Simulation summary

Calculations on a 2D slab of MoWS$_4$ (space group Cmm2, orthorhombic) (3L) with PBEsol+DMFT yield a largest screened d-shell local moment in the paramagnetic phase of 0.000 Bohr magnetons and an instantaneous d-shell moment (maximum over sites) of 1.720 Bohr magnetons.
With PBEsol+DMFT, we obtain for CuAg$_2$Co$_5$ (space group P3m1, trigonal) a largest screened d-shell local moment in the paramagnetic phase of 1.361 Bohr magnetons and an instantaneous d-shell moment (maximum over sites) of 1.780 Bohr magnetons.
Calculations on the GaMn$_2$Ge (110) surface (space group I4mm, tetragonal) (5.7 Å slab) with PBEsol+DMFT yield a largest screened d-shell local moment in the paramagnetic phase of 3.677 Bohr magnetons and an instantaneous d-shell moment (maximum over sites) of 3.788 Bohr magnetons.
Calculations on Pt$_2$Ni$_2$Rh$_3$ (space group Cmcm, orthorhombic) with PBEsol+DMFT yield a largest screened d-shell local moment in the paramagnetic phase of 0.300 Bohr magnetons, an instantaneous d-shell moment (maximum over sites) of 1.305 Bohr magnetons and a quasiparticle mass renormalization of 1.457.
With PBEsol+DMFT, we obtain for Ni substituting for Li (site 2 of 2) in hexagonal LiO (space group P63/mmc) (1 in 16) a largest screened d-shell local moment in the paramagnetic phase of 1.145 Bohr magnetons and an instantaneous d-shell moment (maximum over sites) of 1.437 Bohr magnetons.
With PBEsol+DMFT, we obtain for a neutral Ti-on-Co antisite in Ti3Mo2Co (space group P4/mmm) (24-atom cell) a largest screened d-shell local moment in the paramagnetic phase of 0.319 Bohr magnetons and an instantaneous d-shell moment (maximum over sites) of 1.780 Bohr magnetons.
With PBEsol+DMFT, we obtain for AgPdV$_2$S$_4$ (space group P$\bar{3}$m1, trigonal) a largest screened d-shell local moment in the paramagnetic phase of 0.221 Bohr magnetons, an instantaneous d-shell moment (maximum over sites) of 1.815 Bohr magnetons and a quasiparticle mass renormalization of 1.325.
Calculations on Sn$_7$Fe$_5$ (space group I4mm, tetragonal) with PBEsol+DMFT yield a largest screened d-shell local moment in the paramagnetic phase of 1.656 Bohr magnetons and an instantaneous d-shell moment (maximum over sites) of 2.244 Bohr magnetons.